Calculated properties

Compound	Case	Functional	Remark	Ga 1s binding energy shift without final-state effects, relative to the Ga average in the defect-free film [eV]	Initial-state gallium 1s core-electron binding energy minus that of the same atom without the defect [eV]
amorphous In-Ga oxide (In:Ga = 1:5)	Ga atom (bonded to 4 O; 3.84 Å from the defect) at an O vacancy (charge +2; the missing O was bonded to 3 Ga; nearest metals Ga at 1.8 Å, Ga at 2.3 Å, Ga at 2.4 Å, Ga at 2.5 Å and In at 3.5 Å)	r2SCAN	not checked against measurements; a learned potential made the glass; without the cell's charged background, about 0.2 eV higher per unit of positive charge; with the core hole its sign may differ	0.30	0.08